Formula & Space group & System & Method & Result \\
\hline
tetragonal Cu$_{2}$GaAlS$_{4}$ (copper gallium aluminum sulfide) & I$\bar{4}$, No. 82 & +1.5% uniaxial strain along [110] & r²SCAN & reciprocal of the direction-averaged inverse hole effective mass 0.676 m0; energy relative to the unstrained structure 1.232 meV atom⁻¹; uniaxial stress (+ tensile, − compressive) 1.522 GPa \\
rhombohedral Ga$_{3}$SbSTe$_{5}$ & R3m, No. 160 & - & vdW-DF & calculated band gap E$_{g}$ 0.00 eV \\
cubic Co$_{2}$Si (dicobalt silicide) & Fm$\bar{3}$m, No. 225 & - & MACE-MPA-0 (machine-learned potential) & K$_{0}$ 193 GPa \\
rhombohedral Al$_{3}$In$_{4}$Sb$_{2}$As$_{5}$ & R3m, No. 160 & -2.4% biaxial strain in the (10-10) plane, other dimensions held & r²SCAN & mean nearest-neighbour (NN) spacing 2.533 angstrom; minimum first-shell distance around Al 2.408 angstrom; d$_{max}$ from Al to its first coordination shell 2.624 angstrom \\